Calculated properties

crystal, space group, case, method, remark, enthalpy of formation [eV/atom]
ordered Mg0.25Cd0.25Zn0.5O, "R3m, No. 160", -, MACE-MPA-0 (machine-learned potential), -, -1.7
Mg2AlVO6, "R3, No. 146", -, WC, -, -2.8
Zr4CrN5, R-3m, -, BEEF-vdW, -, -1.4
HfIrNi, "Cmcm, No. 63", -, r2SCAN+rVV10, -, -0.7
Nb4CN3, "Cmmm, No. 65", -, revTPSS, doubtful: it includes the strain energy of another functional's geometry, -1.0
Sc4BiSe3, P2/c, -, r2SCAN, -, -1.5
GdIn2, P6/mmm, -, PBEsol, -, -0.5
BaGa2Se2Te2, Cccm, -, r2SCAN, -, -1.1
Ga3B3As4Sb2, P3m1, -, HSE06, doubtful: it includes the strain energy of another functional's geometry, 0.0
Cr4C3O, "Cmmm, No. 65", -, HSE06, doubtful: it includes the strain energy of another functional's geometry, -0.2
MgGeAs2, I-42d, -, PBEsol, -, -0.2
ZnInBiTe, R3m, -, r2SCAN, -, -0.3
Li3MgCd4, "P-4m2, No. 115", -, PET-OMAD-S (machine-learned potential), -, -0.3
Ag2ScAlSTe3, "P1, No. 1", -, HSE06, -, -0.8
MgTiTe2, "P6_3/mmc, No. 194", -, HSE06, doubtful: it includes the strain energy of another functional's geometry, -0.7
Tl2Mn3Se4, Fmmm, -, MACE-MPA-0 (machine-learned potential), not the ground state; doubtful: it relaxed to a cell whose proportions differ from the given one's by over 8%, -0.3
Nb2WSi3C6, "P3m1, No. 156", -, vdW-DF3-opt1, -, 0.0
NiZnC6N6, Fm-3m, -, PET-OMat-S (machine-learned potential), -, 0.3
ordered MoS0.5Se1.5, "Pm, No. 6", -, r2SCAN+rVV10, -, -0.7
Sc2FeAlC, "P4/mmm, No. 123", -, PBEsol, -, -0.5
Mo7Pt, P4/mmm, -, PBEsol, -, 0.1
Pt2NiZn, "Pmmm, No. 47", spins ferromagnetic, RPA@PBEsol, doubtful: it includes the strain energy of another functional's geometry, -0.4
ordered TiRhGa0.5Al0.5, "P-6m2, No. 187", -, HSE06, -, -0.9
SrNiGe3, "I4mm, No. 107", -, r2SCAN, -, -0.5